crystal & case & theory & remark & smallest bond length between C of the adsorbate and Mo of the surface [Å] & longest C–H bond in the adsorbed species [Å] \\
\hline
CH₃ adsorbed on Mo(110) with a precoverage of 4.5 N(CH₃)₂ nm⁻² & 1.12 nm² cell & rev-vdW-DF2 & the layer rearranges into a higher form than its reference, and a lower one may exist & 2.24 & 1.12 \\